Computed values

Cl substituting for O (next to 1 Nb) in Mg3Nb2O8 in C2/m (1 in 16) was studied in GGA-PBEsol (remark: doubtful: differences from other cells or methods may come from unequal k-meshes, smearings or other settings), where its maximum site-projected spin moment equals 0.227 μB.
CmCl<sub>3</sub> in P6<sub>3</sub>/m was studied in HSE, where its maximum site-projected spin moment equals 6.782 μB.
Si substituting for O (2-fold site) in palmierite-type Ba3Nb2O8 in R-3m (1 in 32) was studied in GGA-PBEsol (remark: doubtful: two programs disagree under PBEsol), where its maximum site-projected spin moment equals 0.615 μB.
Within WC, the (110) surface of FeBi2F8 in C2/m (11.5 Å film) is found to have a maximum site-projected spin moment of 3.519 μB.
Within PBEsol+D3, AsGe<sub>4</sub>O<sub>15</sub>Sn<sub>4</sub> in Imm2 (remark: doubtful: the moment doesn't fit the electron count, so bands are partly filled on this k-mesh) is found to have a maximum site-projected spin moment of 0.570 μB.
The Pt<sub>B</sub> defect in c-BN (site fraction 1/27) was studied in r²SCAN (remark: doubtful: differences from other cells or methods may come from unequal k-meshes, smearings or other settings), where its maximum site-projected spin moment equals 0.900 μB.
Within sX-LDA, the (100) trirutile O<sub>6</sub>Ta<sub>2</sub>V surface (9.5-Å-thick slab) (remark: not the ground state) is found to have a maximum site-projected spin moment of 2.696 μB.
Within r²SCAN+D3(BJ), cryolite-type F<sub>6</sub>Na<sub>3</sub>V is found to have a maximum site-projected spin moment of 1.639 μB.
Within GGA-PBEsol, V substituting for Ag in alpha-AgGaO2 in R-3m (1 in 7) (remark: doubtful: differences from other cells or methods may come from unequal k-meshes, smearings or other settings) is found to have a maximum site-projected spin moment of 1.445 μB.
Within TASK, the (010) Ag<sub>2</sub>Cr<sub>2</sub>MnS<sub>6</sub> surface in C2/m (15.4-Å-thick slab) is found to have a maximum site-projected spin moment of 3.669 μB.
Within SOGGA, the (110) CoU surface in I2<sub>1</sub>3 (8.8-Å-thick slab) is found to have a maximum site-projected spin moment of 1.062 μB.
Within HISS, MnRh<sub>6</sub>Sc in Pmmm is found to have a maximum site-projected spin moment of 4.364 μB.
Within r²SCAN, the Bi<sub>Ni</sub> defect (6-fold site) in Mo<sub>3</sub>Ni<sub>2</sub>O<sub>8</sub> in P6<sub>3</sub>mc (site fraction 1/4) (remark: doubtful: the cells may differ in a second way, such as a distortion that only some of them made, so their differences needn't come from the stated change) is found to have a maximum site-projected spin moment of 1.657 μB.
The neutral Hf<sub>i</sub> defect in HfLa<sub>2</sub>O<sub>5</sub> in C2/c (48 atoms/cell) was studied in GGA-PBEsol (remark: doubtful: two programs disagree under PBEsol), where its maximum site-projected spin moment equals 0.327 μB.
CrGaSe<sub>3</sub> in P2<sub>1</sub>/m was studied in LDA, where its maximum site-projected spin moment equals 3.149 μB.
The Se<sub>I</sub> defect in BaITe in C2/m (site fraction 1/10) was studied in HSE12, where its maximum site-projected spin moment equals 0.093 μB.